DFT results

Calculations on the (11-20) surface of BaCuSb (P63/mmc) (6.8 Å film) with HSE06 yield an electron affinity of 2.78 eV.
Calculations on the (11-20) surface of BaNiO3 (P63mc) (11.2 Å film) with PBEsol yield an electron affinity of 4.08 eV.